DFT results

## low-density a-InGaZnO4 (ρ = 5.24 g/cm³), O atom (bonded to 2 Ga and 2 Zn; to 1 Ga and 2 Zn without the defect; 3.82 Å from the defect) at an O vacancy (charge +2; the missing O was bonded to 1 In, 2 Ga and 1 Zn; nearest metals Ga at 1.9 Å, Ga at 2.0 Å, Zn at 2.1 Å, In at 2.5 Å and Zn at 3.7 Å)
LAK on r2SCAN geometries results
remark: such values missed their lab check; a learned potential made the glass; includes a lasting rearrangement of the glass; the sign means little, as η is near 1
¹⁷O quadrupolar coupling constant C_Q: 1.74 MHz